According to GFN1-xTB (tight binding), AuCu2I2Br2 (Cmm2) has a calculated band gap of 0.00 eV.

According to r2SCAN, a (100)-oriented surface of Pd4AuSn (C2/m, no. 12) (12.5 Å slab) has a density of states within about 0.2 eV of the Fermi level of 0.409 states/eV per atom.